DFT results

Ca2NH in P-3m1, -2% uniaxial strain along [0001]; DFT-PBEsol; static relative permittivity 16
SnSSe, sheet, on the lattice of TiSSe; HSE03 (remark: doubtful); E<sub>vac</sub> − E<sub>VBM</sub> 5.0 eV
zirconium(IV) carbide in R3m; RPBE (remark: doubtful: it includes the strain energy of another functional's geometry); energy relative to the P63mc (form 1) phase 15.70 meV/atom
MoVB2 in I41md; DFT-PBE; density ρ 7.171 g/cc; mean nearest-neighbour distance 2.057 angstrom; length of lattice vector a 3.066 angstrom; lattice parameter c 16.61 angstrom; ⟨d⟩ from the V site to its 6 NNs 2.269 angstrom
BaPbZr<sub>2</sub>O<sub>6</sub> in P4/mmm; LAK (remark: doubtful); orientationally averaged effective hole mass (harmonic average) 1.618 mₑ
HfNb2N3 in P-3m1, at 2.5 GPa; DFT-PBEsol; density of states N(E) averaged over approximately E<sub>F</sub> ± 0.2 eV 0.401 states/eV per atom
alpha′-Ag3In in Pm-3m; LAK; Poisson's ratio (Voigt–Reuss–Hill average) 0.356; longitudinal sound speed in the polycrystalline material 3.183 km s⁻¹; polycrystalline transverse sound velocity 1.506 km s⁻¹; Debye temperature from elastic constants 184.3 K
CoAl<sub>5</sub> in P2/m, biaxial ε<sub>∥</sub> = +2%, (001) plane; DFT-PBE; first-shell Co bond distance (max.) 2.895 angstrom; strain component in the direction normal to (001) -1.598 %